Task: estimate the r2SCAN result for amorphous Al-doped Ta$_2$O$_5$ (5 cation % Al) (remark: a learned potential made the glass).
Answer: static relative permittivity ε$_r$ 18.4

Q: What does r2SCAN give for a-Ta-Hf-Zr-Al-O (cation ratio Ta:Hf:Zr:Al = 41:27:27:5) (remark: a learned potential made the glass)?
A: The static relative permittivity ε$_r$ is 21.6.

Q: What does r2SCAN give for amorphous Zr90Al10 oxide (remark: a learned potential made the glass)?
A: The static relative permittivity ε$_r$ is 21.3.

Task: estimate the r2SCAN result for a-(Zr$_{0.9}$Ti$_{0.1}$)O$_2$ (remark: a learned potential made the glass).
Answer: static relative permittivity ε$_r$ 23.9

Task: estimate the r2SCAN result for amorphous Sn37In30Ga20Zn13 oxide (remark: a learned potential made the glass).
Answer: static relative permittivity ε$_r$ 14.9

Task: estimate the r2SCAN result for a-Sn-In-Zn-Ga-O (cation ratio Sn:In:Zn:Ga = 29:28:25:18) (remark: a learned potential made the glass).
Answer: static relative permittivity ε$_r$ 14.0

Q: What does r2SCAN give for a-Si-Al-Ti-B-O (cation ratio Si:Al:Ti:B = 58:16:15:11) (remark: a learned potential made the glass)?
A: The static relative permittivity ε$_r$ is 5.15.

Q: What does r2SCAN give for amorphous Sn65Zn30Zr5 oxide (remark: a learned potential made the glass)?
A: The static relative permittivity ε$_r$ is 14.2.

Task: estimate the r2SCAN result for amorphous Sn68In18W8Zn6 oxide (remark: a learned potential made the glass).
Answer: static relative permittivity ε$_r$ 15.5

Task: estimate the r2SCAN result for a-(Si$_{0.76}$Zr$_{0.24}$)O$_2$ (remark: a learned potential made the glass).
Answer: static relative permittivity ε$_r$ 6.12

Task: estimate the r2SCAN result for a-Zr$_{22.8}$Al$_{17.9}$O$_{33.2}$N$_{26.1}$ (remark: a learned potential made the glass).
Answer: static relative permittivity ε$_r$ 23.1

Task: estimate the r2SCAN result for amorphous In77Hf23 oxide (remark: a learned potential made the glass).
Answer: static relative permittivity ε$_r$ 17.6

Q: What does r2SCAN give for amorphous Ge46Si22Te32 (remark: a learned potential made the glass)?
A: The static relative permittivity ε$_r$ is 19.6.

Task: estimate the r2SCAN result for a-Hf-Si-La-O (cation ratio Hf:Si:La = 50:29:21) (remark: a learned potential made the glass).
Answer: static relative permittivity ε$_r$ 15.4

Task: estimate the r2SCAN result for a-Hf-La-Zr-O (cation ratio Hf:La:Zr = 53:27:20) (remark: a learned potential made the glass).
Answer: static relative permittivity ε$_r$ 21.4

Q: What does r2SCAN give for amorphous Si47Al38B15 oxide (remark: a learned potential made the glass)?
A: The static relative permittivity ε$_r$ is 4.94.

Q: What does r2SCAN give for a-La-Al-Ba-O (cation ratio La:Al:Ba = 61:29:10) (remark: a learned potential made the glass)?
A: The static relative permittivity ε$_r$ is 19.2.

Task: estimate the r2SCAN result for amorphous Si62H24N7O7 at 2.322 g/cm³ (remark: a learned potential made the glass).
Answer: static relative permittivity ε$_r$ 12.5

Task: estimate the r2SCAN result for amorphous Si/Zn-doped SnO$_2$ (10 cation % Si and 10 cation % Zn) (remark: a learned potential made the glass).
Answer: static relative permittivity ε$_r$ 14.3

Q: What does r2SCAN give for amorphous Al58Zr42 oxynitride with 47% N (remark: a learned potential made the glass)?
A: The static relative permittivity ε$_r$ is 17.6.

Q: What does r2SCAN give for amorphous Zr67Hf33 oxide (remark: a learned potential made the glass)?
A: The static relative permittivity ε$_r$ is 23.4.

Task: estimate the r2SCAN result for a-Zr-Y-Al-Ba-O (cation ratio Zr:Y:Al:Ba = 45:22:17:16) (remark: a learned potential made the glass).
Answer: static relative permittivity ε$_r$ 17.9

Task: estimate the r2SCAN result for a-IZO (Zn:In = 53:47) (remark: a learned potential made the glass).
Answer: static relative permittivity ε$_r$ 14.4

Task: estimate the r2SCAN result for a-IGTO (Sn:In:Ga = 50:36:14) (remark: a learned potential made the glass).
Answer: static relative permittivity ε$_r$ 15.4

Task: estimate the r2SCAN result for a-Sn-Al-In-O (cation ratio Sn:Al:In = 51:31:18) (remark: a learned potential made the glass).
Answer: static relative permittivity ε$_r$ 14.2

Task: estimate the r2SCAN result for a-(Al$_{0.95}$La$_{0.05}$)$_2$O$_3$ (remark: a learned potential made the glass).
Answer: static relative permittivity ε$_r$ 9.29

Q: What does r2SCAN give for amorphous Si36B35Y29 oxide (remark: a learned potential made the glass)?
A: The static relative permittivity ε$_r$ is 8.50.

Task: estimate the r2SCAN result for amorphous Si/Hf-doped Ta$_2$O$_5$ (13 cation % Si and 8 cation % Hf) (remark: a learned potential made the glass).
Answer: static relative permittivity ε$_r$ 15.3

Q: What does r2SCAN give for a-Hf$_{18.6}$Al$_{14.5}$Si$_{4.1}$O$_{54.7}$N$_{8.2}$ (remark: a learned potential made the glass)?
A: The static relative permittivity ε$_r$ is 14.4.

Q: What does r2SCAN give for a-Si$_{25.8}$Ba$_{16.5}$O$_{36.9}$N$_{20.8}$ (remark: a learned potential made the glass)?
A: The static relative permittivity ε$_r$ is 11.0.

Task: estimate the r2SCAN result for a-IGZO (Zn:Ga:In = 67:25:8) (remark: a learned potential made the glass).
Answer: static relative permittivity ε$_r$ 12.9

Q: What does r2SCAN give for a-Ta-Si-Hf-O (cation ratio Ta:Si:Hf = 41:36:23) (remark: a learned potential made the glass)?
A: The static relative permittivity ε$_r$ is 10.2.